| formula | case | method | remark | result |
|---|---|---|---|---|
| amorphous In-Ga-Zn-O (In:Ga:Zn = 2:1:1) | O atom (bonded to 4 In; 2.92 Å from the defect) at an O vacancy with one H 2.2 Å away (charge -1; as H on metal; the missing O was bonded to 1 In and 2 Ga; the metals nearest to the vacant site are Ga at 1.0 Å, Ga at 1.8 Å, In at 2.7 Å, In at 3.0 Å and Zn at 3.4 Å) | LAK on r2SCAN geometries | such values missed their lab check; a learned potential made the glass; metals trap two of the electrons, and in HSE06 such forms are almost never as stable as charge +1 | ¹⁷O quadrupolar coupling constant C_Q 1.33 MHz |
| In-Ga-O in the amorphous phase (In:Ga at. ratio 2:1) | O atom (bonded to 4 In; 2.81 Å from the defect) at interstitial H (charge +1; as a hydroxyl; nearest metals In at 2.5 Å, In at 2.6 Å, Ga at 2.6 Å, In at 3.0 Å and In at 3.3 Å) | LAK on r2SCAN geometries | such values missed their lab check; a learned potential made the glass | ¹⁷O quadrupolar coupling constant C_Q 2.11 MHz |
| amorphous In-Ga-Zn oxide (In:Ga:Zn = 2:3:1) | O atom (bonded to 2 Ga and 1 Zn; 1.89 Å from the defect) at interstitial H (charge +1; as a hydroxyl; nearest metals Ga at 2.4 Å, In at 2.5 Å, Ga at 2.5 Å, Ga at 2.8 Å and Ga at 3.0 Å) | DFT (r2SCAN) | such values missed their lab check; a learned potential made the glass; includes a lasting rearrangement of the glass | ¹⁷O quadrupolar coupling constant C_Q 4.11 MHz; electric field gradient asymmetry parameter 0.72 |
| amorphous In-Ga-Zn-O (In:Ga:Zn = 3:2:1) | O atom (bonded to 1 In and 2 Ga; to 2 In and 2 Ga without the defect; 3.31 Å from the defect) at an O vacancy holding two H (charge +2; as one H on metal and a hydroxyl; the missing O was bonded to 2 In, 1 Ga and 1 Zn; nearest metals Zn at 1.8 Å, Ga at 1.9 Å, In at 2.8 Å, In at 2.8 Å and In at 3.2 Å) | LAK on r2SCAN geometries | such values missed their lab check; a learned potential made the glass | ¹⁷O quadrupolar coupling constant C_Q 3.68 MHz |
| Ga-Zn-O in the amorphous phase (Ga:Zn at. ratio 2:1) | O atom (bonded to 3 Ga and 1 Zn at 1.86 to 2.17 Å), quenched structure 6, no defects | HSE06 on r2SCAN geometries | such values missed their lab check; a learned potential made the glass | ¹⁷O quadrupolar coupling constant C_Q -2.15 MHz |
| amorphous In-Ga-Zn-O (In:Ga:Zn = 1:3:2) | O atom (bonded to 2 Ga and 1 Zn; 3.62 Å from the defect) at interstitial H (charge +1; as a hydroxyl; nearest metals Ga at 2.3 Å, Zn at 2.4 Å, Zn at 2.5 Å, Zn at 2.7 Å and Ga at 2.9 Å) | DFT (r2SCAN) | such values missed their lab check; a learned potential made the glass; includes a lasting rearrangement of the glass | ¹⁷O quadrupolar coupling constant C_Q 4.94 MHz; electric field gradient asymmetry parameter 0.37 |
| In-Ga-O in the amorphous phase (In:Ga at. ratio 1:2) | O atom (bonded to 3 Ga; 3.55 Å from the defect) at an O vacancy holding one H (charge +1; as H on metal; the missing O was bonded to 1 In and 2 Ga; nearest metals Ga at 1.9 Å, In at 2.2 Å, Ga at 2.3 Å, Ga at 3.1 Å and Ga at 3.7 Å) | LAK on r2SCAN geometries | such values missed their lab check; a learned potential made the glass | ¹⁷O quadrupolar coupling constant C_Q 3.84 MHz |
| amorphous In-Ga-Zn-O (In:Ga:Zn = 1:4:1) | O atom (bonded to 1 Ga and 3 Zn; to 1 Ga and 2 Zn without the defect; 3.71 Å from the defect) at interstitial H (charge +1; as a hydroxyl; nearest metals Ga at 2.4 Å, Ga at 2.4 Å, Zn at 2.4 Å, Ga at 2.8 Å and Zn at 3.1 Å) | LAK on r2SCAN geometries | such values missed their lab check; a learned potential made the glass | ¹⁷O quadrupolar coupling constant C_Q -2.18 MHz |
| Ga-Zn-O in the amorphous phase (Ga:Zn at. ratio 1:1) | O atom (bonded to 1 Ga and 2 Zn; 3.13 Å from the defect) at interstitial H (charge -1; as H on metal; nearest metals Ga at 1.6 Å, Zn at 2.2 Å, Ga at 2.5 Å, Zn at 2.9 Å and Zn at 3.0 Å) | HSE06 on r2SCAN geometries | such values missed their lab check; a learned potential made the glass; usually not the lowest form at this charge | ¹⁷O quadrupolar coupling constant C_Q 4.89 MHz |
| amorphous In-Zn oxide (In:Zn = 1:1) | O atom (bonded to 2 In and 2 Zn; 3.58 Å from the defect) at an O vacancy (charge +2; the missing O was bonded to 1 In and 3 Zn; nearest metals In at 1.9 Å, Zn at 2.2 Å, Zn at 2.6 Å, Zn at 3.0 Å and Zn at 3.3 Å) | DFT (r2SCAN) | such values missed their lab check; a learned potential made the glass; includes a lasting rearrangement of the glass | ¹⁷O quadrupolar coupling constant C_Q 2.95 MHz; electric field gradient asymmetry parameter 0.43 |
| low-density a-InGaZnO<sub>4</sub> model with ρ = 5.24 g·cm⁻³ | O atom (bonded to 2 In and 1 Zn; to 2 In and 2 Zn without the defect; 2.39 Å from the defect) at an O vacancy with one H 4.2 Å away (charge -1; as H on metal; the missing O was bonded to 2 In and 1 Zn; the metals nearest to the vacant site are In at 1.6 Å, In at 1.8 Å, Zn at 2.2 Å, Zn at 2.6 Å and In at 3.4 Å) | LAK on r2SCAN geometries | such values missed their lab check; a learned potential made the glass; metals trap two of the electrons, and in HSE06 such forms are almost never as stable as charge +1 | ¹⁷O quadrupolar coupling constant C_Q 3.32 MHz |
| amorphous In-Zn oxide (In:Zn = 5:1) | O atom (bonded to 3 In; 3.09 Å from the defect) at interstitial H (charge -1; as a hydroxyl; nearest metals In at 2.5 Å, In at 2.5 Å, In at 2.6 Å, In at 2.9 Å and In at 2.9 Å) | HSE06 on r2SCAN geometries | such values missed their lab check; a learned potential made the glass; the structure isn't a minimum in HSE06; it may ionize in a larger cell; metals trap two of the electrons, and in HSE06 such forms are almost never as stable as charge +1; includes a lasting rearrangement of the glass | ¹⁷O quadrupolar coupling constant C_Q 5.65 MHz |
| In<sub>2</sub>O<sub>3</sub> in the amorphous phase | O atom (bonded to 4 In; 3.61 Å from the defect) at interstitial H (charge -1; as H on metal; nearest metals In at 1.7 Å, In at 3.1 Å, In at 3.1 Å, In at 3.2 Å and In at 3.5 Å) | LAK on r2SCAN geometries | such values missed their lab check; a learned potential made the glass; usually not the lowest form at this charge; includes a lasting rearrangement of the glass; the sign means little, as η is near 1 | ¹⁷O quadrupolar coupling constant C_Q 1.93 MHz |
| In-Ga-O in the amorphous phase (In:Ga at. ratio 1:1) | O atom (bonded to 1 In and 2 Ga; 3.58 Å from the defect) at an O vacancy with one H 2.1 Å away (charge -1; as H on metal; the missing O was bonded to 2 In and 1 Ga; the metals nearest to the vacant site are Ga at 1.6 Å, In at 2.0 Å, In at 2.2 Å, In at 3.7 Å and Ga at 3.7 Å) | HSE06 on r2SCAN geometries | such values missed their lab check; a learned potential made the glass; it may ionize in a larger cell; metals trap two of the electrons, and in HSE06 such forms are almost never as stable as charge +1 | ¹⁷O quadrupolar coupling constant C_Q 5.48 MHz |
| In-Ga-O in the amorphous phase (In:Ga at. ratio 1:5) | O atom (bonded to 3 Ga; 2.50 Å from the defect) at interstitial H (charge -1; as H on metal; nearest metals Ga at 1.5 Å, Ga at 2.3 Å, Ga at 2.9 Å, Ga at 3.3 Å and In at 3.4 Å) | HSE06 on r2SCAN geometries | such values missed their lab check; a learned potential made the glass; usually not the lowest form at this charge | ¹⁷O quadrupolar coupling constant C_Q 6.04 MHz |
| amorphous In-Ga-Zn-O (In:Ga:Zn = 2:1:2) | O atom (bonded to 2 In and 1 Ga; to 2 In, 1 Ga and 1 Zn without the defect; 2.79 Å from the defect) at an O vacancy holding one H (charge -1; as H on metal; the missing O was bonded to 3 In and 1 Ga; nearest metals Ga at 1.8 Å, In at 2.2 Å, In at 2.4 Å, In at 2.5 Å and Ga at 3.4 Å) | HSE06 on r2SCAN geometries | such values missed their lab check; a learned potential made the glass; it may ionize in a larger cell; metals trap two of the electrons, and in HSE06 such forms are almost never as stable as charge +1 | ¹⁷O quadrupolar coupling constant C_Q 3.60 MHz |
| Ga-Zn-O in the amorphous phase (Ga:Zn at. ratio 1:2) | O atom (bonded to 3 Ga; 3.96 Å from the defect) at interstitial H (charge -1; as a hydroxyl; nearest metals Zn at 2.4 Å, Zn at 2.4 Å, Zn at 2.4 Å, Zn at 2.7 Å and Ga at 2.9 Å) | LAK on r2SCAN geometries | such values missed their lab check; a learned potential made the glass; it may ionize in a larger cell; metals trap two of the electrons, and in HSE06 such forms are almost never as stable as charge +1; includes a lasting rearrangement of the glass | ¹⁷O quadrupolar coupling constant C_Q 4.24 MHz |
| amorphous In-Ga-Zn-O (In:Ga:Zn = 10:1:1) | O atom (bonded to 4 In; 3.32 Å from the defect) at interstitial H (charge -1; as a hydroxyl; nearest metals In at 2.7 Å, In at 2.8 Å, In at 2.8 Å, In at 3.0 Å and In at 3.0 Å) | DFT (r2SCAN) | such values missed their lab check; a learned potential made the glass; metals trap two of the electrons, and in HSE06 such forms are almost never as stable as charge +1; includes a lasting rearrangement of the glass | ¹⁷O quadrupolar coupling constant C_Q 2.79 MHz; electric field gradient asymmetry parameter 0.70 |
| amorphous Ga-Zn oxide (Ga:Zn = 1:5) | O atom (bonded to 4 Zn at 1.96 to 2.05 Å) (the higher in coupling of 2 such), defect-free, quenched sample 6 | HSE06 on r2SCAN geometries | such values missed their lab check; a learned potential made the glass | ¹⁷O quadrupolar coupling constant C_Q -2.07 MHz |
| amorphous In-Ga-Zn-O (In:Ga:Zn = 2:1:3) | O atom (bonded to 1 Ga and 3 Zn; 3.13 Å from the defect) at an O vacancy (charge 0; the missing O was bonded to 1 In and 2 Zn; nearest metals Zn at 1.2 Å, In at 1.8 Å, Zn at 2.5 Å, Zn at 3.3 Å and Zn at 3.3 Å) | LAK on r2SCAN geometries | such values missed their lab check; a learned potential made the glass | ¹⁷O quadrupolar coupling constant C_Q -2.31 MHz |
| In-Zn-O in the amorphous phase (In:Zn at. ratio 1:5) | O atom (bonded to 1 In and 3 Zn; 3.88 Å from the defect) (the lower in coupling of 2 such) at interstitial H (charge +1; as a hydroxyl; nearest metals Zn at 2.3 Å, Zn at 2.4 Å, Zn at 2.8 Å, Zn at 2.8 Å and Zn at 2.8 Å) | LAK on r2SCAN geometries | such values missed their lab check; a learned potential made the glass | ¹⁷O quadrupolar coupling constant C_Q -3.08 MHz |
| amorphous Ga-Zn oxide (Ga:Zn = 5:1) | O atom (bonded to 2 Ga and 1 Zn at 1.80 to 1.97 Å), defect-free, quenched sample 7 | DFT (r2SCAN) | such values missed their lab check; a learned potential made the glass | ¹⁷O quadrupolar coupling constant C_Q 4.89 MHz; electric field gradient asymmetry parameter 0.70 |
| amorphous In-Ga-Zn oxide (In:Ga:Zn = 5:1:3) | O atom (bonded to 3 In and 1 Zn; 3.04 Å from the defect) at an O vacancy with one H 2.4 Å away (charge -1; as H on metal; the missing O was bonded to 2 In, 1 Ga and 1 Zn; the metals nearest to the vacant site are In at 1.5 Å, In at 1.8 Å, Zn at 2.6 Å, Ga at 2.9 Å and Zn at 3.7 Å) | DFT (r2SCAN) | such values missed their lab check; a learned potential made the glass; it may ionize in a larger cell; metals trap two of the electrons, and in HSE06 such forms are almost never as stable as charge +1 | ¹⁷O quadrupolar coupling constant C_Q -1.52 MHz; electric field gradient asymmetry parameter 0.80 |
| amorphous In-Zn oxide (In:Zn = 1:2) | O atom (neighbours Zn at 1.99 Å (which has 4 O), Zn at 2.09 Å (4 O), In at 2.10 Å (5 O), In at 2.25 Å (6 O); 1.68 Å from the defect) at an O vacancy (charge +2; the missing O was bonded to 2 In and 2 Zn; nearest metals Zn at 1.9 Å, In at 1.9 Å, Zn at 2.0 Å, In at 2.5 Å and Zn at 3.0 Å) | DFT (r2SCAN) | such values missed their lab check; a learned potential made the glass | ¹⁷O quadrupolar coupling constant C_Q -2.82 MHz; electric field gradient asymmetry parameter 0.17 |